First-principles data

When a surface Ru atom (bonded to 9 Ru, and to P of the adsorbate; 0.1 Å above the adsorbate-free surface's top heavy atom) beside intact adsorbed PCl3 on clean Ru(0001) (coverage 0.99 per nm²) is calculated with r2SCAN+rVV10 (remark: at best metastable, as a reacted form is lower), the shortest bond length Ru-Ru is 2.67 Å, the longest bond length Ru-Ru is 2.77 Å and the bond length Ru-P (to the adsorbate) is 2.13 Å.